First-principles data

r2SCAN+rVV10 run on film of cubic Ir3Ge7(110) on B3 AlSb(110) (remark: this method failed a lab check: work of separation) finished: work of interfacial separation = 1.57 J/m^2
r2SCAN+rVV10 with HSE06 band edges run on hexagonal Sc2O2S(0001)/hexagonal MoTe2(0001) interface finished: VBO (Sc2O2S − MoTe2) = -0.52 eV, CBO (Sc2O2S − MoTe2) = 1.51 eV
r2SCAN+rVV10 run on film of trigonal TiTe2(0001) on hexagonal GaN(0001)A (remark: this method failed a lab check: work of separation) finished: work of interfacial separation = 0.84 J/m^2
r²SCAN run on Zr5Te4 on Si(110) finished: interface energy E_int = 0.68 J/m^2
r2SCAN+rVV10 with HSE06 band edges run on PtSeTe/HfS2 van der Waals heterostructure (remark: unreliable, as it has next to no gap) finished: CBO (PtSeTe − HfS2) = 1.012 eV
r²SCAN run on ScAu contact on GaN(000-1) finished: interface energy E_int = 0.91 J/m^2
r2SCAN+rVV10 run on film of antifluorite Be2C(111) on rhombohedral KErS2(0001) finished: work of interfacial separation = 0.20 J/m^2, shortest interatomic distance across the interface = 3.38 angstrom, interfacial dipole = 0.34 eV
r²SCAN run on Al3Si gate electrode on HfO2 (remark: a learned potential made the glass) finished: vacuum WF of the gate electrode with the dielectric removed = 4.164 eV, work of separation with slabs frozen at the interface geometry = 2.277 J/m^2